Calculated properties

- Ni₃PtGa₃Al intermetallic (space group R3, rhombohedral): r2SCAN number of electrons in occupied 3d states per Ni atom 8.9, E_F-referenced center of mass of the occupied Ni 3d partial DOS -1.89 eV, number of electrons in occupied 5d states per Pt atom 9.0, E_F-referenced center of mass of the occupied Pt 5d partial DOS -4.17 eV, number of electrons in occupied 4s states per Ga atom 1.1, E_F-referenced center of mass of the occupied Ga 4s partial DOS -7.21 eV
- Zr₂MnIn intermetallic (space group Pmma, orthorhombic): r2SCAN number of electrons in occupied 5p states per In atom 2.4, E_F-referenced center of mass of the occupied In 5p partial DOS -2.57 eV
- manganese(II) pyrovanadate (space group P2₁/c, monoclinic): r2SCAN+U number of electrons in occupied 3d states per Mn atom 5.1, normalized first moment of the occupied Mn 3d projected density of states about the VBM -2.47 eV, number of electrons in occupied 3d states per V atom 2.9, normalized first moment of the occupied V 3d projected density of states about the VBM -4.53 eV, number of electrons in occupied 2p states per O atom 4.9, normalized first moment of the occupied O 2p projected density of states about the VBM -3.67 eV
- actinium copper aluminum oxide (Ac₃Cu₂AlO₉) (space group P3̄m1, trigonal): r2SCAN number of electrons in occupied 5f states per Ac atom 0.4, normalized first moment of the occupied Ac 5f projected density of states about the VBM -2.39 eV, number of electrons in occupied 2p states per O atom 4.9, normalized first moment of the occupied O 2p projected density of states about the VBM -2.27 eV
- C₁₃H₁₅N₃O₂ (space group P2₁/m, monoclinic): r2SCAN+rVV10 number of electrons in occupied 2p states per C atom 2.7, normalized first moment of the occupied C 2p projected density of states about the VBM -5.49 eV, number of electrons in occupied 1s states per H atom 0.7, normalized first moment of the occupied H 1s projected density of states about the VBM -5.72 eV, number of electrons in occupied 2p states per O atom 4.6, normalized first moment of the occupied O 2p projected density of states about the VBM -4.10 eV
- barium copper phosphide (BaCu₄P₁₀) (space group R3m, rhombohedral): r2SCAN number of electrons in occupied 5p states per Ba atom 6.0, normalized first moment of the occupied Ba 5p projected density of states about the VBM -13.24 eV, number of electrons in occupied 3d states per Cu atom 9.7, normalized first moment of the occupied Cu 3d projected density of states about the VBM -2.99 eV, number of electrons in occupied 3p states per P atom 3.7, normalized first moment of the occupied P 3p projected density of states about the VBM -4.11 eV
- AgAlSi2O6 (space group C2/c): r2SCAN number of electrons in occupied 4d states per Ag atom 9.9, normalized first moment of the occupied Ag 4d projected density of states about the VBM -1.77 eV, number of electrons in occupied 3p states per Al atom 0.7, normalized first moment of the occupied Al 3p projected density of states about the VBM -4.87 eV, number of electrons in occupied 3p states per Si atom 0.9, normalized first moment of the occupied Si 3p projected density of states about the VBM -5.66 eV
- Ca₂RhPdZn intermetallic (space group Imm2, orthorhombic): r2SCAN number of electrons in occupied 4d states per Rh atom 9.0, E_F-referenced center of mass of the occupied Rh 4d partial DOS -1.82 eV, number of electrons in occupied 4d states per Pd atom 9.6, E_F-referenced center of mass of the occupied Pd 4d partial DOS -3.03 eV, number of electrons in occupied 3d states per Zn atom 10, E_F-referenced center of mass of the occupied Zn 3d partial DOS -7.14 eV
- C₁₀H₁₅N₅O₄ (space group P2₁, monoclinic): r2SCAN+rVV10 number of electrons in occupied 2p states per C atom 2.5, normalized first moment of the occupied C 2p projected density of states about the VBM -5.95 eV, number of electrons in occupied 1s states per H atom 0.6, normalized first moment of the occupied H 1s projected density of states about the VBM -6.47 eV, number of electrons in occupied 2p states per O atom 4.7, normalized first moment of the occupied O 2p projected density of states about the VBM -4.34 eV
- Ag2FeInO4 (space group P-3m1): r2SCAN+U number of electrons in occupied 5p states per In atom 0.7, normalized first moment of the occupied In 5p projected density of states about the VBM -4.09 eV, number of electrons in occupied 2p states per O atom 5.1, normalized first moment of the occupied O 2p projected density of states about the VBM -3.34 eV
- orthorhombic perovskite barium plumbate: r2SCAN number of electrons in occupied 5p states per Ba atom 5.9, normalized first moment of the occupied Ba 5p projected density of states about the VBM -10.36 eV, number of electrons in occupied 6s states per Pb atom 0.9, normalized first moment of the occupied Pb 6s projected density of states about the VBM -6.82 eV, number of electrons in occupied 6p states per Pb atom 0.9, normalized first moment of the occupied Pb 6p projected density of states about the VBM -3.12 eV
- cadmium thallium antimonide (Cd₃Tl₂Sb₃) (space group C2/m, monoclinic): r2SCAN+rVV10 number of electrons in occupied 4d states per Cd atom 10, normalized first moment of the occupied Cd 4d projected density of states about the VBM -8.97 eV, number of electrons in occupied 6s states per Tl atom 1.9, normalized first moment of the occupied Tl 6s projected density of states about the VBM -5.51 eV, number of electrons in occupied 6p states per Tl atom 1.4, number of electrons in occupied 5s states per Sb atom 1.7